Calculated properties

NpO2(SeO3) (P21/m) | r²SCAN+rVV10 shifted to the HSE06 gap | lowest photon energy with direct absorption coefficient α_dir ≥ 1 μm⁻¹: 3.78 eV | calculated absorption onset relative to the band gap: 0.37 eV | lowest photon energy with direct absorption coefficient α_dir ≥ 10 μm⁻¹: 4.84 eV | 589 nm absorption coefficient due to k-conserving transitions: 0.00 per μm | ideal solar cell efficiency for a 0.5 μm thick absorber with direct absorption only: 0.5 %
BaAl2Ti2O8 (P-3) | r²SCAN shifted to the HSE06 gap | lowest photon energy with direct absorption coefficient α_dir ≥ 1 μm⁻¹: 6.63 eV | calculated absorption onset relative to the band gap: 0.07 eV | lowest photon energy with direct absorption coefficient α_dir ≥ 10 μm⁻¹: 6.72 eV | 589 nm absorption coefficient due to k-conserving transitions: 0.00 per μm | ideal solar cell efficiency for a 0.5 μm thick absorber with direct absorption only: 0.0 %
CaLaMnFeO6 (Pc) | r²SCAN+U shifted to the HSE06 gap | lowest photon energy with direct absorption coefficient α_dir ≥ 1 μm⁻¹: 3.29 eV | calculated absorption onset relative to the band gap: 0.68 eV | lowest photon energy with direct absorption coefficient α_dir ≥ 10 μm⁻¹: 3.33 eV | 589 nm absorption coefficient due to k-conserving transitions: 0.00 per μm | ideal solar cell efficiency for a 0.5 μm thick absorber with direct absorption only: 1.8 %
LiAg2GaF6 (P21/c) | r²SCAN shifted to the HSE06 gap | lowest photon energy with direct absorption coefficient α_dir ≥ 1 μm⁻¹: 4.94 eV | calculated absorption onset relative to the band gap: 0.77 eV | lowest photon energy with direct absorption coefficient α_dir ≥ 10 μm⁻¹: 7.06 eV | 589 nm absorption coefficient due to k-conserving transitions: 0.00 per μm | ideal solar cell efficiency for a 0.5 μm thick absorber with direct absorption only: 0.0 %